{"formula": "SiMe2(NMe2)2 adsorbed on TiN(111), with a full layer of NH in the places of the next N", "case": "coverage 1.08 per nm², intact", "xc": "r2SCAN+rVV10", "remark": "an idealized termination", "total Bader charge summed over the adsorbate atoms, net of nuclear charge [e]": 0.00, "Δφ upon adsorption [eV]": -0.10}
{"formula": "Ru(cyclo[CCHCHCHCH]) adsorbed on Ru(0001)", "xc": "rev-vdW-DF2", "q_Bader(ads) [e]": -0.41, "change in work function due to adsorption of one adsorbate per 1.02 nm² [eV]": -0.92, "wavenumber of the stiffest harmonic adsorbate mode [cm⁻¹]": 3102}
{"formula": "AlF₂ adsorbed on the Al-terminated (110) surface of γ-TiAl", "xc": "rev-vdW-DF2", "q_Bader(ads) [e]": -0.71, "change in work function due to adsorption of one adsorbate per 1.37 nm² [eV]": 0.45, "wavenumber of the stiffest harmonic adsorbate mode [cm⁻¹]": 779}
{"formula": "Sc(C2H5)Cp2 adsorbed on Al/Sc-terminated Al3Sc(111)", "xc": "rev-vdW-DF2", "remark": "some starts fell apart, so it may be short-lived", "q_Bader(ads) [e]": -0.46, "change in work function due to adsorption of one adsorbate per 2.03 nm² [eV]": -0.63, "wavenumber of the stiffest harmonic adsorbate mode [cm⁻¹]": 3153}
{"formula": "MoBr₄ on Zn-precovered Mo(110) (14.3 Zn/nm²)", "case": "in-plane cell area 1.12 nm²", "xc": "rev-vdW-DF2", "q_Bader(ads) [e]": -1.06, "work function shift upon adsorption [eV]": 0.33, "wavenumber of the stiffest harmonic adsorbate mode [cm⁻¹]": 212}
{"formula": "hexafluorobutadiene adsorbed on hydroxylated monoclinic HfO2(-111), with 2.3 terminal OH, 2.3 bridging OH and 2.3 H2O per nm²", "case": "undissociated, 0.76 molecules/nm²", "xc": "r2SCAN+rVV10", "remark": "at best metastable, as a reacted form is lower in r2SCAN+rVV10", "total Bader charge summed over the adsorbate atoms, net of nuclear charge [e]": -0.04, "E_vac(after adsorption) − E_vac(before adsorption) [eV]": -0.25}
{"formula": "atomic I adsorbed on Ni/Si-terminated NiSi(111) precovered with 2.6 Si per nm²", "case": "1.16 nm² cell", "xc": "rev-vdW-DF2", "q_Bader(ads) [e]": -0.42, "work function shift upon adsorption [eV]": 0.14, "wavenumber of the stiffest harmonic adsorbate mode [cm⁻¹]": 131}
{"formula": "AlHBr adsorbed on the Al-terminated Al₃Ti(110) surface", "xc": "rev-vdW-DF2", "q_Bader(ads) [e]": -0.72, "change in work function due to adsorption of one adsorbate per 1.4 nm² [eV]": 0.35, "wavenumber of the stiffest harmonic adsorbate mode [cm⁻¹]": 1264}
{"formula": "Si₂Cl₆ adsorbed on the hydroxylated (110) surface of rutile SnO₂ carrying 4.7 terminal and 4.7 bridging OH per nm²", "case": "undissociated, 0.78 molecules/nm²", "xc": "r2SCAN+rVV10", "remark": "at best metastable, as a reacted form is lower in r2SCAN+rVV10", "total Bader charge summed over the adsorbate atoms, net of nuclear charge [e]": 0.01, "E_vac(after adsorption) − E_vac(before adsorption) [eV]": 0.11}
{"formula": "SiI4 adsorbed on bare CoSi2(111), ending in a Si-Co-Si trilayer", "case": "coverage 0.91 per nm², intact", "xc": "r2SCAN+rVV10", "remark": "at best metastable, as a reacted form is lower in r2SCAN+rVV10", "total Bader charge summed over the adsorbate atoms, net of nuclear charge [e]": -0.46, "Δφ upon adsorption [eV]": -0.72}
{"formula": "Ta(CH₃)₂Cl₂ adsorbed on the Al-terminated Al₃Ta(110) surface", "xc": "rev-vdW-DF2", "q_Bader(ads) [e]": -1.87, "change in work function due to adsorption of one adsorbate per 1.4 nm² [eV]": -0.08, "wavenumber of the stiffest harmonic adsorbate mode [cm⁻¹]": 2982}
{"formula": "atomic H adsorbed on Si-terminated C54-TiSi2(111) precovered with 17.6 Ti per nm²", "case": "in-plane cell area 1.36 nm²", "xc": "rev-vdW-DF2", "remark": "the program warned about an electronic state", "q_Bader(ads) [e]": -0.70, "work function shift upon adsorption [eV]": 0.02, "wavenumber of the stiffest harmonic adsorbate mode [cm⁻¹]": 1129}
{"formula": "SiHF₂ adsorbed on the Si-terminated NbSi₂(101̄2) surface", "xc": "rev-vdW-DF2", "q_Bader(ads) [e]": -0.52, "change in work function due to adsorption of one adsorbate per 1.53 nm² [eV]": 0.27, "wavenumber of the stiffest harmonic adsorbate mode [cm⁻¹]": 1486}
{"formula": "CH3CH2CH2 adsorbed on W(110)", "xc": "rev-vdW-DF2", "q_Bader(ads) [e]": -0.50, "change in work function due to adsorption of one adsorbate per 1.14 nm² [eV]": -0.71, "wavenumber of the stiffest harmonic adsorbate mode [cm⁻¹]": 3017}
{"formula": "MoCl5 adsorbed on β-Si3N4(0001) with 6.0 NH2 and 6.0 NH per nm²", "case": "coverage 0.67 per nm², intact", "xc": "r2SCAN+rVV10", "remark": "the gap nearly closes, so it's sensitive to the cell and method", "total Bader charge summed over the adsorbate atoms, net of nuclear charge [e]": -0.40, "E_vac(after adsorption) − E_vac(before adsorption) [eV]": 1.68, "absolute Hirshfeld spin moment of the adsorbate [μB]": 1.25}
{"formula": "clean p(2×2) Si(100) with tilted (buckled) surface dimers and adsorbed HCHO", "case": "undissociated, 0.85 molecules/nm²", "xc": "r2SCAN+rVV10", "total Bader charge summed over the adsorbate atoms, net of nuclear charge [e]": -1.44, "E_vac(after adsorption) − E_vac(before adsorption) [eV]": -0.09}
{"formula": "CH2CCH adsorbed on Cu(111)", "xc": "rev-vdW-DF2", "q_Bader(ads) [e]": -0.45, "change in work function due to adsorption of one adsorbate per 0.9 nm² [eV]": -0.71, "wavenumber of the stiffest harmonic adsorbate mode [cm⁻¹]": 3092}
{"formula": "adsorbed CH₃CH(CH₃)NCH on Al/Ni-terminated NiAl(110)", "xc": "rev-vdW-DF2", "q_Bader(ads) [e]": -1.09, "change in work function due to adsorption of one adsorbate per 0.94 nm² [eV]": -0.84, "wavenumber of the stiffest harmonic adsorbate mode [cm⁻¹]": 3018}
{"formula": "NH₃ on NH₂-functionalized α-cristobalite SiO₂(101) (4.9 NH₂ per nm²)", "case": "undissociated, 0.61 molecules/nm²", "xc": "r2SCAN+rVV10", "remark": "the surface is metastable, as it has a lower form", "total Bader charge summed over the adsorbate atoms, net of nuclear charge [e]": 0.01, "E_vac(after adsorption) − E_vac(before adsorption) [eV]": 0.09}
{"formula": "H₂(ads) on PF₃-precovered Ir(111) with a PF₃ areal density of 2.9 × 10^14 cm⁻²", "case": "in-plane cell area 1.03 nm²", "xc": "rev-vdW-DF2", "q_Bader(ads) [e]": -0.01, "work function shift upon adsorption [eV]": -0.03, "wavenumber of the stiffest harmonic adsorbate mode [cm⁻¹]": 4255}
{"formula": "Ta(NH₂)Cl₃ on N-terminated ε-TaN(101̄1)", "xc": "rev-vdW-DF2", "remark": "some starts fell apart, so it may be short-lived", "q_Bader(ads) [e]": -0.46, "change in work function due to adsorption of one adsorbate per 1.12 nm² [eV]": 0.30, "wavenumber of the stiffest harmonic adsorbate mode [cm⁻¹]": 3460}
{"formula": "InMe3 adsorbed on GaN(0001), with NH2 on three in four of the top Ga atoms and NH3 on the rest", "case": "undissociated, 0.95 molecules/nm²", "xc": "r2SCAN+rVV10", "remark": "the slab has an unscreened polarization field", "total Bader charge summed over the adsorbate atoms, net of nuclear charge [e]": -0.08, "E_vac(after adsorption) − E_vac(before adsorption) [eV]": 0.69}
{"formula": "MoO(NH₃) bound to the (001) face of β-Mo₂N terminated by both molybdenum and nitrogen", "xc": "rev-vdW-DF2", "q_Bader(ads) [e]": -0.20, "change in work function due to adsorption of one adsorbate per 1.08 nm² [eV]": -0.77, "wavenumber of the stiffest harmonic adsorbate mode [cm⁻¹]": 3423}
{"formula": "BH₂ on the (0001) surface of cobalt", "xc": "rev-vdW-DF2", "q_Bader(ads) [e]": -0.22, "change in work function due to adsorption of one adsorbate per 0.85 nm² [eV]": -0.03, "wavenumber of the stiffest harmonic adsorbate mode [cm⁻¹]": 2523}
{"formula": "H2S adsorbed on graphite(0001)", "case": "coverage 0.77 per nm², intact", "xc": "r2SCAN+rVV10", "total Bader charge summed over the adsorbate atoms, net of nuclear charge [e]": 0.00, "Δφ upon adsorption [eV]": -0.08}
{"formula": "hydroxylated β-Ga₂O₃(010) (5.8 terminal + 5.8 bridging OH per nm²) with adsorbed ZnCl₂", "case": "undissociated, 0.73 molecules/nm²", "xc": "r2SCAN+rVV10", "remark": "partly dissociated, with a bond stretched by over 18%", "total Bader charge summed over the adsorbate atoms, net of nuclear charge [e]": -0.05, "E_vac(after adsorption) − E_vac(before adsorption) [eV]": 1.21}
{"formula": "cyclo[CCCCHCHCH] adsorbed on Rh(211)", "xc": "rev-vdW-DF2", "q_Bader(ads) [e]": -0.47, "change in work function due to adsorption of one adsorbate per 1.07 nm² [eV]": -0.49, "wavenumber of the stiffest harmonic adsorbate mode [cm⁻¹]": 3091}
{"formula": "SiHN(CH3)2 adsorbed on Si-terminated ZrSi2(021) (axes c < a < b)", "xc": "rev-vdW-DF2", "q_Bader(ads) [e]": -0.14, "change in work function due to adsorption of one adsorbate per 0.92 nm² [eV]": -0.80, "wavenumber of the stiffest harmonic adsorbate mode [cm⁻¹]": 3003}
{"formula": "atomic Cl adsorbed on hydroxylated MgO(111), with 13.1 bridging OH per nm²", "case": "coverage of 1.09 nm⁻²", "xc": "r2SCAN+rVV10", "remark": "the gap nearly closes, so it's sensitive to the cell and method", "total Bader charge summed over the adsorbate atoms, net of nuclear charge [e]": -0.68, "E_vac(after adsorption) − E_vac(before adsorption) [eV]": 2.73, "absolute Hirshfeld spin moment of the adsorbate [μB]": 0.18}
{"formula": "ZnEt2 adsorbed on hydroxylated anatase TiO2(001), with 4.7 terminal OH per nm²", "case": "undissociated, 0.78 molecules/nm²", "xc": "r2SCAN+rVV10", "remark": "the real surface's reconstruction is left out", "total Bader charge summed over the adsorbate atoms, net of nuclear charge [e]": 0.02, "E_vac(after adsorption) − E_vac(before adsorption) [eV]": 0.27}
{"formula": "Co(CO)2 adsorbed on Co/Si-terminated CoSi(100)", "xc": "rev-vdW-DF2", "q_Bader(ads) [e]": -0.52, "change in work function due to adsorption of one adsorbate per 1.17 nm² [eV]": 0.61, "wavenumber of the stiffest harmonic adsorbate mode [cm⁻¹]": 1988}
{"formula": "Mo(NMe2)4 adsorbed on bare α-MoO3(010)", "case": "coverage 0.77 per nm², intact", "xc": "r2SCAN+rVV10", "remark": "electrons probably enter the slab's conduction band, so it's sensitive to the cell and method", "total Bader charge summed over the adsorbate atoms, net of nuclear charge [e]": 1.61, "E_vac(after adsorption) − E_vac(before adsorption) [eV]": -3.37}